Simulation summary

When CH$_{3}$OH(a) → CH$_{3}$(a) + OH(a) on oxygen-precovered rhodium (111) at 11.9 O nm⁻² (supercell area of 1.01 nm²) is calculated with r2SCAN+rVV10//rev-vdW-DF2 (remark: the same calculation in rev-vdW-DF2 missed its lab check on clean surfaces' barriers; the slab's lower magnetic state isn't used), the activation energy (E$_{a}$) relative to the adsorbed reactant state is 2.60 eV, the reverse reaction barrier with respect to separately adsorbed products is 1.68 eV, the transition-state energy relative to the gas-phase reactant is 1.57 eV and the transition-state energy relative to that on the clean surface, both referenced to the gas phase is 0.47 eV. When a nitrogen-on-oxygen antisite defect next to a boron substitutional on silicon in sinoite (Si$_{2}$N$_{2}$O) (charge -1, spin 1/2, about C1 symmetry, nucleus: N with 1 B at 1.60 Å and 2 Si at 1.71 Å, 2.52 Å from the atom with the most spin) is calculated with hybrid DFT (HSE06), the smallest-magnitude principal value of the ¹⁴N hyperfine tensor is 3.33 MHz, the ¹⁴N HFC principal value A$_{ii}$ (second largest in magnitude) is 3.52 MHz, the largest-magnitude principal value of the ¹⁴N hyperfine tensor is 9.81 MHz and the core contribution to A$_{iso}$(¹⁴N) is -1.90 MHz.